{"formula": "wet-etch step in which HF in water breaks the Si-Ge bond of the SiGe cluster model SiH₂(OH)-Ge(GeH₃)₃", "case": "1 M etchant, 3 more waters treated explicitly, associative channel", "xc": "ωB97M-V/SMD//B3LYP-D4", "remark": "this method missed its lab check; the change with temperature is unreliable; ωB97M-V's barriers for Ge and SiGe are far above those from measured etch rates", "ΔG‡ at 80 °C (maximum rise in G from the reactants or any prior minimum) [kJ mol⁻¹]": 66.1, "base-10 logarithm of the per-bond Eyring rate in s⁻¹ at 80 °C and an etchant concentration of 1 mol L⁻¹": 3.1}
{"formula": "amorphous In-Zn oxide (In:Zn = 1:3)", "case": "O atom (bonded to 2 In and 1 Zn; 2.82 Å from the defect) at an O vacancy (charge 0; the missing O was bonded to 4 Zn; nearest metals Zn at 1.5 Å, Zn at 1.9 Å, Zn at 2.2 Å, Zn at 2.3 Å and Zn at 3.3 Å)", "xc": "LAK on r²SCAN geometries", "remark": "such values missed their lab check; a learned potential made the glass; includes a lasting rearrangement of the glass", "¹⁷O C_Q [MHz]": 3.47}
{"formula": "Cu", "sg": "Fm-3m", "case": "cleavage through a sheet of Cd on Cu sites in the (111) plane, 4.52 Cd per nm² or 1 per 4 primitive cells of the plane, neutral cell, cut between atomic planes 2.06 Å apart, with Cd on the relaxed surface after cleaving", "xc": "r2SCAN meta-GGA", "work function (of the face with Cd) [eV]": 4.43}
{"formula": "gas-phase dissociative electron attachment e⁻ + SnH(OMe) → Sn(OMe)⁻ + H", "xc": "CCSD(T)//ωB97X-D3(BJ)", "remark": "not checked against measurements", "0 K thermochemical threshold energy [eV]": 1.72}
{"formula": "amorphous Al₂O₃ film on amorphous In₃GaZn₂O₈", "case": "Al atom (bonded to 5 O at 1.77 to 1.96 Å; 5.3 Å into the amorphous Al2O3 from the interface) in a stack", "xc": "r²SCAN ΔSCF on HSE06 geometries", "remark": "atoms' shifts narrowly missed their lab check; one small model of the interface; the frozen core made Al's shifts 12% off in test molecules", "Al 2p CLS vs. mean BE inside a-Al₂O₃ [eV]": -0.33}
{"formula": "the gas-phase ion-pair formation e⁻ + WF3(OH) → WF3⁺ + OH⁻ + e⁻", "xc": "r²SCAN-D4//ωB97X-D3(BJ)", "remark": "not checked against measurements; a ground state's spin is unsure", "0 K thermochemical threshold energy [eV]": 11.27}
{"formula": "O substituting for one Ta atom at a depth of 4.6 Å in Ta(110)", "case": "relaxed O position: off-site", "xc": "BEEF-vdW on rescaled rev-vdW-DF2 geometries", "remark": "the same calculation in rev-vdW-DF2 missed its lab check on pure metals", "formation energy of substitutional O on the Ta site relative to H₂O(g) − H₂(g) and Ta(s) [eV]": 0.78}
{"formula": "gas-phase reaction SiMe3(NC4H8) + NH3 → SiMe3(NH2) + pyrrolidine", "case": "NC4H8: pyrrolidino", "xc": "ωB97M(2)//PBE0-D3(BJ)", "remark": "not checked against measurements", "ΔH(298 K) of reaction [kJ mol⁻¹]": 8.7}
{"formula": "amorphous Ga₂O₃", "case": "Ga atom (bonded to 4 O; 2.52 Å from the defect) at interstitial H (charge -1; as a hydroxyl; nearest metals Ga at 2.5 Å, Ga at 2.5 Å, Ga at 2.6 Å, Ga at 2.7 Å and Ga at 2.7 Å)", "xc": "HSE06 on r²SCAN geometries", "remark": "such values missed their lab check; a learned potential made the glass; metals trap two of the electrons, and in HSE06 such forms are almost never as stable as charge +1; includes a lasting rearrangement of the glass; the sign means little, as η is near 1", "⁷¹Ga QCC (C_Q) [MHz]": 21.1}
{"formula": "wurtzite ZnO with Mg on 33.3% of the cation sites", "case": "(0001) film at -2% biaxial strain, one quasi-random Zn32Mg16O48 cell, single domain", "xc": "GGA-PBEsol", "remark": "the same calculation in r2SCAN+rVV10 missed its lab check", "d33,f along the film normal [pm/V]": 4.71}
{"formula": "amorphous Al2O3 with 7.2 OH per nm²", "case": "Si atom (bonded to O and 3 C) of intact adsorbed SiMe3(OH), coverage 0.90 per nm²", "xc": "PBEsol ΔSCF on r²SCAN+rVV10 geometries", "remark": "its lab check passed, but had no case like this; one small patch, and a learned potential made the glass; the surface is metastable, as it has a lower form", "E_B(Si 2p3/2) (adsorbate-free surface E_vac = 0, calibrated to one experimental line) [eV]": 107.00}
{"formula": "the reaction CH3CH2OH* → CH3CHOH* + H* on Ir(111)", "xc": "harmonic transition-state theory on r²SCAN+rVV10//rev-vdW-DF2", "remark": "the same calculation in rev-vdW-DF2 missed its lab check on barriers", "log10 k_fwd (s⁻¹) at 200 °C": 7.2, "log10 k_fwd (s⁻¹) at 300 °C": 8.3, "log10 k_fwd (s⁻¹) at 400 °C": 9.1, "lg(k_rev/s⁻¹) at 300 °C, site-normalised, unit coverages": 5.1, "log10 of the reactive sticking probability at 300 °C": -0.3}
{"formula": "the reaction Al(N(CH3)2)2(EtCp)* → Al(N(CH3)2)2* + (EtCp)* on Al/Co-terminated CoAl(110)", "xc": "rev-vdW-DF2", "d(Al–C) at the transition state for the bond being cleaved [Å]": 2.95, "magnitude of the imaginary frequency at the transition state in the rigid-slab approximation [cm-1]": 116, "Bader charge on the adsorbate in the transition state (net) [e]": -0.33, "E_ZPE(TS) − E_ZPE(IS) [eV]": -0.04}
{"formula": "zinc-blende GeSi", "sg": "F4̄3m, No. 216", "case": "Pt_Si", "xc": "r2SCAN meta-GGA", "remark": "the spin is unsure", "no. of unpaired e⁻ (charge +1)": 1, "no. of unpaired e⁻ (charge 0)": 0.0, "no. of unpaired e⁻ (charge -1)": 1, "Pt local moment for q = +1 (PAW sphere) [μB]": 0.22, "Pt local moment for q = -1 (PAW sphere) [μB]": 0.23}
{"formula": "diamond cubic elemental silicon", "case": "Naᵢ–Zn_Si, minimum-energy configuration at every charge state", "xc": "r2SCAN meta-GGA", "(0/-1) defect level above the top of the valence band [eV]": 0.13, "pressure coefficient of the (0/-1) transition level relative to the valence band maximum [meV/GPa]": -5, "pressure dependence of the (0/-1) level depth below E_C, d(E_C − E_T)/dP [meV/GPa]": -13}
{"formula": "Hf₀.₅Zr₀.₅O₂:Al (Pca2₁, 6.25% cation-site substitution, 1.56% of O sites vacant for charge balance)", "case": "coherent with the (111) plane of the polar phase at -1% biaxial strain, in its own most stable orientation, one SQS supercell (Hf₁₅Zr₁₅Al₂O₆₃)", "xc": "r²SCAN+rVV10", "average volume per cation [Å^3]": 32.89, "in-plane film stress, averaged over the two in-plane directions (tensile > 0) [GPa]": -3.4}